Calculated properties

Calculations on a surface Si atom (bonded to 3 N; 0.1 Å below the adsorbate-free surface's top heavy atom; one of 2 alike) beside reacted WF6 (split into F4W (on N) and 2 × F (on Si)) on pristine β-Si3N4(10-10) (surface coverage 0.76 nm⁻²) with r2SCAN+rVV10 (remark: other products may be lower) yield a shortest Si-N bond distance of 1.63 Å and a length of the longest silicon–nitrogen bond of 1.67 Å.